Calculated properties

monoclinic ZrGeSi2O8 in C2, biaxially strained by -1.5% in the (100) plane | HSE06@PBE | calculated smallest direct gap: 6.354 eV